## Sr2CdZnO2Te2 in P3m1
MACE-MPA-0 (machine-learned potential) results
V/N: 25.4 Å³/atom